Crystal & Space group & Theory & net spin moment [Bohr magnetons per atom] \\
\hline
ZnGa2O2 & Pbca & r²SCAN & 0.00 \\
NbMoO$_{4}$ & Cmmm & r2SCAN+U & 0.00 \\
BaZn$_{3}$O$_{4}$ & I$\bar{4}$2m & r²SCAN & 0.00 \\
TaMoN & P4/nmm & r²SCAN & 0.00 \\